DFT (r2SCAN) predicts that HfLi4S4 (space group I-42m) has an enthalpy of formation of -1.5 eV per atom.